DFT results

formula & space group & functional & remark & calculated energy gap [eV] \\
\hline
TlSr2Sm2Ni2O9 & Fmm2 & DFT (r2SCAN) & 4f levels left out & 0.00 \\
PdPtSe2 & R-3m & hybrid DFT (HSE06) & - & 0.00 \\
In3O & P-3m1 & DFT (r2SCAN) & - & 0.00 \\
GdScN2 & R-3m & hybrid DFT (HSE06) & - & 0.25 \\